Formula; Space group; Case; Functional; Holes' deformation potential [eV]
NaBaCdBi; F-43m; temperature: 300, bands: hse06, carriers: holes, doping: 19; strained cells' levels (r²SCAN, without spin-orbit coupling); 0.8
AgCuZnSiTe4; I-4; temperature: 900, bands: hse06, carriers: holes, doping: 19; strained cells' levels (r²SCAN, without spin-orbit coupling); 2.4
HfSn2O4; P42/mbc; temperature: 900, bands: hse06, carriers: holes, doping: 19; strained cells' levels (r²SCAN, without spin-orbit coupling); 2.0
Ba4Zn4Sn18Ge; I-43m; temperature: 600, bands: hse06, carriers: holes, doping: 19; strained cells' levels (r²SCAN, without spin-orbit coupling); 2.0